{"compound": "oxygen interstitial defect in amorphous In-Ga-Zn oxide of metal composition In:Ga:Zn = 1:4:1", "system": "incorporated as peroxide when the defect charge is 0, one O forming bonds of 2.19 and 2.19 Å to In, the other of 1.87 Å to Ga and 2.27 Å to In", "method": "r2SCAN", "remark": "a learned potential made the glass; not checked against measurements, and a related check on crystals missed; the RPA puts such levels lower in energy; one site in one model; includes a lasting rearrangement of the glass", "(0/−2) transition level below the conduction band [eV]": 1.23}
{"compound": "CaZrO3 perovskite", "system": "(110) epilayer, biaxial strain 0%, SG P-1, pseudocubic a ≤ b, single domain, T = 0 K, const. strain", "method": "PBEsol", "remark": "not checked against measurements", "out-of-plane dielectric constant between fields of ±1 MV/cm": 51.5, "out-of-plane ΔP at 1 MV/cm [μC cm⁻²]": 4.47, "volumetric energy storage density (ESD) at 1 MV/cm applied across the film thickness [J/cm³]": 2.21}
{"compound": "ZB AlN containing 41.7% yttrium (cation basis)", "system": "fully relaxed, single Al28Y20N48 SQS", "method": "r2SCAN", "remark": "not checked against measurements", "energy difference from the wurtzite phase, E − E_wurtzite [meV per formula unit]": 100.6}
{"compound": "ZrO2 in the tetragonal P42/nmc phase with 6.25% silicon substitution on the cation sublattice", "system": "coherent with the (111) plane of the polar phase at +2% biaxial strain, in its own most stable orientation, one SQS supercell (Zr30Si2O64)", "method": "r2SCAN", "remark": "the same calculation in r2SCAN+rVV10 missed its lab check; the tetragonal cell is distorted, and is tetragonal only on average", "energy relative to the monoclinic film [meV per formula unit]": -51.7}